Calculated properties

| Compound | Case | Theory | Remark | Segregation energy at the most stable site, relative to the most stable site in bulk Cu (negative = bound) [eV] |
|---|---|---|---|---|
| tantalum at the Σ17 (410)[001] symmetric tilt grain boundary in fcc copper | with 1.26 solute atoms per square nanometre | DFT (r2SCAN) | this method missed its lab check | -1.09 |